Simulation summary

Compound & Case & Functional & Remark & Quadrupole coupling C_Q of ¹⁷O [MHz] & Field-gradient asymmetry η \\
\hline
reduced-density amorphous InGaZnO$_4$ (ρ = 5.24 g cm⁻³) & O atom (bonded to 2 Ga and 1 Zn; 2.56 Å from the defect) at interstitial H (charge -1; as H on metal; nearest metals Ga at 1.5 Å, Ga at 2.8 Å, Zn at 3.0 Å, Ga at 3.1 Å and Zn at 3.7 Å) & r2SCAN & such values missed their lab check; a learned potential made the glass; usually not the lowest form at this charge & 4.93 & 0.53 \\